Simulation summary

According to PET-MAD-S 1.6 (machine-learned potential), Ag1 Cu1 V2 in P4mm, no. 99 has a C44 of 77.50 GPa, a Hill-averaged Poisson ratio of 0.346, a polycrystalline longitudinal sound velocity of 5.138 km s⁻¹, an aggregate shear-wave velocity V$_S$ of 2.492 km s⁻¹ and a θ$_D$^el of 346.8 K.

According to SevenNet-l3i5 (machine-learned potential), CoIO$_6$Sr in P312 has a C44 of 32.65 GPa, a Hill-averaged Poisson ratio of 0.265, a polycrystalline longitudinal sound velocity of 4.720 km s⁻¹, an aggregate shear-wave velocity V$_S$ of 2.668 km s⁻¹ and a θ$_D$^el of 369.2 K.

According to r2SCAN meta-GGA, MoTiV$_2$ in Fm$\bar{3}$m has a C44 of 25.92 GPa, a Hill-averaged Poisson ratio of 0.409, a polycrystalline longitudinal sound velocity of 5.804 km s⁻¹, an aggregate shear-wave velocity V$_S$ of 2.273 km s⁻¹ and a θ$_D$^el of 313.4 K.

At the PET-OMAD-S (machine-learned potential) level, InN$_7$Sc$_6$ in I4/mmm shows a C44 of 141.1 GPa, a Hill-averaged Poisson ratio of 0.206, a polycrystalline longitudinal sound velocity of 8.749 km s⁻¹, an aggregate shear-wave velocity V$_S$ of 5.324 km s⁻¹ and a θ$_D$^el of 779.0 K.

According to PET-MAD-S 1.6 (machine-learned potential), Au$_6$HgPd in I4/mmm has a C44 of 26.17 GPa and a Hill-averaged Poisson ratio of 0.420.

According to MACE-MPA-0 (machine-learned potential), B$_2$GaO$_6$Sr in R$\bar{3}$ has a C44 of 29.93 GPa, a Hill-averaged Poisson ratio of 0.348, a polycrystalline longitudinal sound velocity of 6.262 km s⁻¹, an aggregate shear-wave velocity V$_S$ of 3.025 km s⁻¹ and a θ$_D$^el of 443.5 K.

According to DFT (PBEsol), Cl$_6$CrCsNa in P312 has a C44 of 6.00 GPa and a largest single-site spin moment (m$_{max}$) of 1.981 μB.

At the PET-OMat-S (machine-learned potential) level, Al$_6$As$_7$Ga in R3m shows a C44 of 35.21 GPa, a Hill-averaged Poisson ratio of 0.250, an empirically predicted hardness H$_V$ of 5.972 GPa, a polycrystalline longitudinal sound velocity of 5.583 km s⁻¹, an aggregate shear-wave velocity V$_S$ of 3.225 km s⁻¹ and a θ$_D$^el of 371.7 K.

According to DFT (PBEsol), Pd$_3$Ru in Pm$\bar{3}$m has a C44 of 134.7 GPa, an isotropically averaged Drude plasma energy of 7.422 eV, a (ρλ)_avg over directions of 4.433 10⁻¹⁶ Ω m², a Hill-averaged Poisson ratio of 0.316, a polycrystalline longitudinal sound velocity of 5.490 km s⁻¹ and an aggregate shear-wave velocity V$_S$ of 2.846 km s⁻¹.

At the PET-MAD-S 1.6 (machine-learned potential) level, ScRhAu2 in P4/mmm shows a C44 of 78.50 GPa, a Hill-averaged Poisson ratio of 0.340, a polycrystalline longitudinal sound velocity of 3.887 km s⁻¹, an aggregate shear-wave velocity V$_S$ of 1.913 km s⁻¹ and a θ$_D$^el of 250.4 K.

At the PET-OMat-S (machine-learned potential) level, ordered Mg$_{0.5}$Cd$_{0.5}$SnAs$_2$ in I$\bar{4}$ shows a C44 of 29.01 GPa, a Hill-averaged Poisson ratio of 0.297, a polycrystalline longitudinal sound velocity of 3.895 km s⁻¹, an aggregate shear-wave velocity V$_S$ of 2.094 km s⁻¹ and a θ$_D$^el of 226.4 K.

At the SevenNet-0 (machine-learned potential) level, Cs2AlH5 in P4/mmm shows a C44 of 11.10 GPa, a Hill-averaged Poisson ratio of 0.205, a polycrystalline longitudinal sound velocity of 3.148 km s⁻¹, an aggregate shear-wave velocity V$_S$ of 1.919 km s⁻¹ and a θ$_D$^el of 228.6 K.

According to PET-OMat-S (machine-learned potential), In$_2$SeY$_2$ in R$\bar{3}$m has a C44 of 41.63 GPa, a Hill-averaged Poisson ratio of 0.258, a polycrystalline longitudinal sound velocity of 4.048 km s⁻¹, an aggregate shear-wave velocity V$_S$ of 2.312 km s⁻¹ and a θ$_D$^el of 257.1 K.

According to PET-OMat-S (machine-learned potential), BaMg2AgAl in I4mm has a C44 of 14.62 GPa, a Hill-averaged Poisson ratio of 0.378, a polycrystalline longitudinal sound velocity of 3.354 km s⁻¹, an aggregate shear-wave velocity V$_S$ of 1.484 km s⁻¹ and a θ$_D$^el of 165.4 K.

At the SevenNet-l3i5 (machine-learned potential) level, MgPtIn in I4mm shows a C44 of 38.41 GPa and a Hill-averaged Poisson ratio of 0.395.

According to PET-MAD-S 1.6 (machine-learned potential), AsRbZn in P4/nmm has a C44 of 13.83 GPa, a Hill-averaged Poisson ratio of 0.200, a polycrystalline longitudinal sound velocity of 2.994 km s⁻¹, an aggregate shear-wave velocity V$_S$ of 1.834 km s⁻¹ and a θ$_D$^el of 202.3 K.